DFT results

Q: What does r2SCAN+rVV10 give for Cs2Te3 (Cmc21)?
A: The pressure derivative of the band gap is 1.9 meV/GPa, the computed volumetric deformation potential of the energy gap is -0.03 eV and the bulk modulus B is 13.7 GPa.

Q: What does r2SCAN+rVV10 give for La2Bi2TeSe (P4mm)?
A: The lanthanum 5d density of states at the Fermi energy per eV per lanthanum atom is 0.035, the lanthanum 4f density of states at the Fermi energy per eV per lanthanum atom is 0.015, the bismuth 6s density of states at the Fermi energy per eV per bismuth atom is 0.020, the bismuth 6p density of states at the Fermi energy per eV per bismuth atom is 0.21, the tellurium 5s density of states at the Fermi energy per eV per tellurium atom is 0.00 and the tellurium 5p density of states at the Fermi energy per eV per tellurium atom is 0.017.

Task: estimate the r2SCAN result for CuPtSbS2 (Cmc21).
Answer: copper 3d density of states at the Fermi energy per eV per copper atom 0.077, platinum 5d density of states at the Fermi energy per eV per platinum atom 0.055, antimony 5s density of states at the Fermi energy per eV per antimony atom 0.019, antimony 5p density of states at the Fermi energy per eV per antimony atom 0.023 and sulfur 3p density of states at the Fermi energy per eV per sulfur atom 0.067

Task: estimate the r2SCAN+rVV10 shifted to the HSE06 gap result for Ra3V2S8 (R-3m).
Answer: refractive index at 589 nm (E ⊥ c) 2.91 and refractive index nc at 589 nm 2.85

Q: What does r2SCAN give for RbLiZnS2 (I-4m2)?
A: The energy above the convex hull is 0.0 meV/atom, the energy of cohesion is 3.27 eV per atom and the crystal density is 3.41 g/cc.

Task: estimate the r2SCAN result for Cu7Ge3 (C2/m).
Answer: L* value 86, colour parameter a* 0.00, b* coordinate in CIELAB colour space 6 and CIELAB chroma C* 6

Q: What does r2SCAN+rVV10 give for AuS (C2/m)?
A: The C46 is 2.9 GPa.

Task: estimate the r2SCAN result for V5B2As (I4/mcm).
Answer: number of 3d electrons per vanadium atom in filled states 4.0, V 3d-band center vs. EF (occupied states) -2.20 eV, number of 2p electrons per boron atom in filled states 2.7, B 2p-band center vs. EF (occupied states) -3.82 eV, number of 4s electrons per arsenic atom in filled states 1.5 and As 4s-band center vs. EF (occupied states) -12.97 eV

Task: estimate the r2SCAN shifted to the HSE06 gap result for RaSnTeO6 (P312).
Answer: direct absorption onset at α = 1 μm⁻¹ 5.02 eV, computed optical absorption onset relative to Eg 0.67 eV, direct absorption onset at α = 10 μm⁻¹ 5.47 eV, direct absorption coefficient at 589 nm 0.00 per μm and maximum theoretical PV efficiency for a 0.5-micrometer-thick absorber (direct absorption only) 0.0 %

Q: What does r2SCAN give for Ru-99 Moessbauer spectrometry of Nb3Ru4Ge (R-3m)?
A: The mean isomer shift δ with respect to metallic ruthenium is -0.22 mm/s.

Q: What does r2SCAN shifted to the HSE06 gap give for Ag2ZnF8 (P21/c)?
A: The n∞ is 1.85, the optical permittivity ε_opt is 3.43, the real part of the complex refractive index at 589 nm is 1.95, the long-wavelength birefringence is 0.457, the optical birefringence at 589 nm is 0.551 and the Abbe no. is 10.

Task: estimate the r2SCAN+rVV10 result for Ba2Bi2S5 (C2/m).
Answer: bulk elastic modulus 53 GPa